Simulation summary

MoO2Cl2 on NH2/H-terminated Si(100)-(2×1), one of each per dimer, with the NH2 groups all on one side of the dimer row, molecular adsorbate, areal density 0.85 nm⁻²
functional: rev-vdW-DF2//r2SCAN+rVV10
remark: not checked against measurements; at best metastable, as a reacted form is lower in r2SCAN+rVV10
adsorption energy (negative if bound): -1.08 eV

Zr(NMe2)4 adsorbed on α-cristobalite SiO2(101) with 4.9 single silanols per nm², molecular adsorbate, areal density 0.61 nm⁻²
functional: rev-vdW-DF2//r2SCAN+rVV10
remark: the same calculation in r2SCAN+rVV10 missed its lab check; at best metastable, as a reacted form is lower in r2SCAN+rVV10
adsorption energy (negative if bound): -1.09 eV